{"formula": "MgCdSSe", "sg": "P3m1", "xc": "PBEsol", "average volume per atom [Å³ per atom]": 25}
{"formula": "BaCaCuAg", "sg": "Amm2, No. 38", "xc": "PET-OMAD-S (machine-learned potential)", "average volume per atom [Å³ per atom]": 28}